- cubic WS<sub>3</sub> in Pm-3m, +3% biaxial strain in the (001) plane: HSE06 hybrid DFT calculated band gap 0.00 eV
- La3MnBr3 in Pm-3m, spins ferromagnetic: HSE06 hybrid DFT calculated band gap 0.00 eV
- trigonal ordered ZnSe<sub>0.5</sub>Te<sub>0.5</sub> in P3m1, at 8 GPa: GW (G0W0 from LDA) calculated band gap 1.48 eV [experimental value: ZnSe0.5Te0.5 (alloy, F-43m) at ambient pressure: band gap 2.3 eV]
- orthorhombic ordered Ga<sub>0.5</sub>Al<sub>0.5</sub>P<sub>0.75</sub>As<sub>0.25</sub> in Amm2, +2.4% uniaxial strain along [010], other dimensions held: HSE06@PBE calculated band gap 1.91 eV
- monoclinic ordered Sn<sub>0.375</sub>Si<sub>0.125</sub>Ge<sub>0.5</sub> in Cm: DFT-LDA calculated band gap 0.00 eV
- rhombohedral ScIn<sub>2</sub>GaO<sub>6</sub> in R3: DFT (PBE) calculated band gap 2.25 eV
- Zn4Se2TeS in Amm2: DFT-LDA calculated band gap 0.41 eV
- α-NaS in P-62m, -3% uniaxial strain along [1-100]: HSE06@PBE calculated band gap 1.77 eV
- triclinic K<sub>2</sub>BiSbTe<sub>4</sub> in P-1, on the lattice of Tl2BiSbTe4: DFT (PBE) calculated band gap 0.81 eV
- monoclinic HfZr<sub>2</sub>TaSe<sub>8</sub> in P2/m: optB88-vdW calculated band gap 0.00 eV
- monoclinic ScAl<sub>3</sub>O<sub>6</sub> in Cm, +3.6% biaxial strain in the (100) plane: mBJ calculated band gap 5.29 eV
- NbTe2 in Pa-3, on the lattice of ReTe2: AM05 calculated band gap 0.00 eV [experimental value: unstrained NbTe2 (phase not stated): band gap 0 eV (metallic, no gap)]